At the r2SCAN meta-GGA level, a (104)-oriented tetragonal V₆TcRh surface in I4/mmm, No. 139 shows a surface energy per unit area of 3.2 J m⁻².

According to DD-r2SCANH with spin-orbit coupling, orthorhombic Mg₃CdO₄ in Cmmm, No. 65 has a computed electronic band gap of 5.5 eV.